Simulation summary

Crystal & Space group & Functional & Result \\
\hline
monoclinic Ac1 La2 Nb2 O12 Ta1 & Cc, monoclinic & HSEsol & D$_{calc}$ 7.29 g/cc; energy above the lowest-energy combination of other phases 18 meV per atom \\
tetragonal Ir2 Pb1 Y5 & I4/mcm, tetragonal & r2SCAN & atomic volume 25.8 Å3/atom \\